A Mg–As defect pair (Mg_Si–As_Si) in 4H-SiC (4H polytype, charge +1, spin 1, on the hexagonal site of Si and the quasi-cubic site of Si, about Cs symmetry, nucleus: C with 3 Si at 1.84 to 1.85 Å and 1 Mg at 2.11 Å, 3.49 Å from the atom with the most spin, mean of 2 alike) was studied in PBEsol on HSE06 geometries, where its ¹³C Fermi contact term a equals 9.71 MHz, its dipolar part of the ¹³C hyperfine interaction, (A∥ − A_iso)/2 equals 13.0 MHz and its atomic spin population (Voronoi partitioning) equals 0.295 electrons.

Within PBEsol on HSE06 geometries, a vacancy–Si defect pair (Vac_C–Si_C) in diamond (C) (charge -1, spin 1/2, about C2h symmetry, nucleus: C with 3 C at 1.52 to 1.56 Å and 1 Si at 1.95 Å, 2.68 Å from the atom with the most spin, mean of 2 alike) is found to have a ¹³C Fermi contact term a of -3.22 MHz, a dipolar part of the ¹³C hyperfine interaction, (A∥ − A_iso)/2 of 0.22 MHz and an atomic spin population (Voronoi partitioning) of 0.003 electrons.